DFT results

U₂AsN₂ (P3̄m1, No. 164), silicon substituting for arsenic, 16.7% Si doping / AM05 / density of states within about 0.4 eV of the Fermi level 1.700 states/eV per atom / spin polarisation near the Fermi level 49.58 % / net spin moment of the cell 14.22 μB / largest spin moment on one atom 1.229 μB
Ca3Rh8In (Cm), neutral Ca vacancy (next to 3 Ca, 1 In and 12 Rh), 36-atom cell / DFT-r2SCAN / density of states within about 0.4 eV of the Fermi level 0.962 states/eV per atom
La₄Ag₃Cu (P4/mmm, No. 123) / DFT-PBEsol / density of states within about 0.4 eV of the Fermi level 1.077 states/eV per atom
HfMoCN (P31m) / DFT (LDA) / density of states within about 0.4 eV of the Fermi level 0.437 states/eV per atom
Ti2C (Fd-3m), As substituting for Ti, 1 in 32 / DFT-HSE06 / density of states within about 0.4 eV of the Fermi level 0.351 states/eV per atom
NbRhP (Pnma), neutral Nb-on-Rh antisite, 24-atom cell / TPSS / density of states within about 0.4 eV of the Fermi level 0.550 states/eV per atom
VNi7 (Fm-3m) / LDA (VWN) / density of states within about 0.4 eV of the Fermi level 1.505 states/eV per atom / spin polarisation near the Fermi level -11.19 % / largest spin moment on one atom 0.364 μB
La₂ScPt₃Si₄ (P4̄m2, No. 115) / DFT-r2SCAN / density of states within about 0.4 eV of the Fermi level 0.394 states/eV per atom
NbMoSn₄ (I4/mcm, No. 140), aluminum substituting for tin, 12.5% Al doping / LDA+SOC / density of states within about 0.4 eV of the Fermi level 0.623 states/eV per atom
Ir2CoNiAl4 (P4/mmm), neutral O interstitial, 32-atom cell / DFT-HSE06 / density of states within about 0.4 eV of the Fermi level 0.194 states/eV per atom / spin polarisation near the Fermi level 15.35 % / net spin moment of the cell 4.917 μB / largest spin moment on one atom 1.420 μB
Mg₅PdAl (P4/mmm, No. 123), neutral aluminum monovacancy, supercell size: 56 atoms / DFT-HSE06 / density of states within about 0.4 eV of the Fermi level 0.302 states/eV per atom
Ga₄PBi₂Sb (P4̄2m, No. 111) / DFT (LDA) / density of states within about 0.4 eV of the Fermi level 0.080 states/eV per atom / energy of mixing from Ga4PBi3 and Ga4PSb3 in the P-43m structure 4.653 meV/atom